DFT results

crystal	symmetry	system	theory	remark	result
Sc$_{2}$Rh$_{4}$Zn$_{2}$B	I4/mmm	-	MACE-MPA-0 (machine-learned potential)	-	shear modulus (Hill average) 32.60 GPa; Young's modulus (Hill average) 91.24 GPa; elastic constant C11 267.9 GPa; elastic constant C12 70.12 GPa; elastic constant C13 121.0 GPa; elastic constant C33 199.9 GPa
LaZnSi	Cmcm	-	HSE06	-	volume 22.6 Å³/atom
Sc$_{8}$Hf$_{2}$Zr	P$\bar{1}$	Ti substitutional on Sc (next to 2 Hf, 9 Sc and 1 Zr), 1 out of 24	HSE06	-	substitution energy 0.24 eV
NiV$_{2}$O$_{6}$	Amm2	(010) slab, 10.7 Å thin film	r2SCAN	-	ionization energy 7.64 eV
VW$_{3}$	Fm$\bar{3}$m	-	r2SCAN	-	density of states within about 0.2 eV of the Fermi level 0.389 states/eV per atom; mean Fermi velocity 7.238 10⁵ m/s
Zr$_{5}$NbB$_{5}$	C2/m	-	r2SCAN	-	volume 15.3 Å³/atom
6H-perovskite Ba$_{3}$CaRu$_{2}$O$_{9}$	-	-	HSE06	not the ground state	calculated widest gap near the Fermi level 1.726 eV; calculated gap between filled and empty levels 1.726 eV
Sr$_{5}$MgZn$_{2}$	Fmmm	neutral Mg vacancy, vs. pure elements, 32 atoms/cell	PBEsol	-	defect formation energy 0.48 eV
Rb$_{4}$SSe	R$\bar{3}$m	-	PBEsol+D3	-	mean electron mass 0.30 m_e
NbMo3N4	P3m1	-	r²SCAN+D3(BJ)-ATM+SOC	-	density of states within about 0.4 eV of the Fermi level 0.349 states/eV per atom
HfZr$_{3}$Pd$_{2}$	P4mm	-	WC	doubtful: it includes the strain energy of another functional's geometry	energy of formation -0.51 eV/atom
LaIrSb	P$\bar{6}$2m	(10$\bar{1}$0) slab, 6.5 Å thin film	HSE06	-	work function 2.47 eV
Hf$_{7}$ZrN$_{8}$	P$\bar{1}$	-	HISS	-	density of states within about 0.4 eV of the Fermi level 0.263 states/eV per atom
HfSHBr	R3m	-	rev-vdW-DF2	-	lowest optical phonon at the zone centre (negative if imaginary) 126.5 cm⁻¹
BaPt4In6	I-42m	(001) surface, 10.0 Å film	HSE06	doubtful: it includes the strain energy of another functional's geometry	surface energy 1.10 J/m2
CdZn3S2Se2	Cm	(010) surface, 9.9 Å film	HSE06	-	ionization energy 6.46 eV